Simulation summary

r2SCAN+D4 run on InGa5Te6 in Cm, monoclinic, ultrathin sheet, thickness 1 layer (remark: doubtful: it includes the strain energy of another functional's geometry) finished: ΔHf = -0.4 eV per atom
PBEsol run on Mo2AsP3 in Cm finished: ΔHf = -0.5 eV per atom
r2SCAN+D3(BJ) run on Ga2SeS in R3m, rhombohedral (remark: doubtful: it includes the strain energy of another functional's geometry) finished: ΔHf = -0.7 eV per atom
SCAN run on diantimony trisulfide in C2/m, monoclinic, ultrathin sheet, thickness 1 layer (remark: doubtful: it includes the strain energy of another functional's geometry) finished: ΔHf = -0.2 eV per atom
MS2 run on GeTiO3 in R-3, rhombohedral (remark: doubtful: it includes the strain energy of another functional's geometry) finished: ΔHf = -2.4 eV per atom
r2SCAN+D3(BJ) run on InAlPSb in P3m1, trigonal (remark: doubtful: it includes the strain energy of another functional's geometry) finished: ΔHf = -0.2 eV per atom
PBEsol run on In2GaAl3Sb2As4 in Cm, monoclinic finished: ΔHf = -0.2 eV per atom
PBE run on Ba2HfO4 in I4/mmm, tetragonal finished: ΔHf = -3.1 eV per atom
PBEsol run on InAl3As4 in Cm finished: ΔHf = -0.4 eV per atom
PET-OMAD-S (machine-learned potential) run on Ti4CN in I-4m2 finished: ΔHf = -1.1 eV per atom
PET-MAD-S 1.6 (machine-learned potential) run on NbMo3Te8 in Pm, monoclinic (remark: doubtful: it includes the strain energy of another functional's geometry) finished: ΔHf = -0.3 eV per atom
SevenNet-0 (machine-learned potential) run on InSbTe3 in R3m, rhombohedral (remark: doubtful: it includes the strain energy of another functional's geometry) finished: ΔHf = -0.2 eV per atom
PBE run on NbTaC2 in P4/mmm, tetragonal finished: ΔHf = -0.7 eV per atom
LDA run on Ge5SSe2Te2 in Cm, monoclinic (remark: doubtful: it includes the strain energy of another functional's geometry) finished: ΔHf = -0.2 eV per atom
PBE run on AgCuGeSe3 in Cm, monoclinic finished: ΔHf = -0.2 eV per atom
PET-OMAD-S (machine-learned potential) run on NbW3S5Se3 in Cm, monoclinic, ultrathin sheet, thickness 1 layer (remark: doubtful: it includes the strain energy of another functional's geometry) finished: ΔHf = -0.9 eV per atom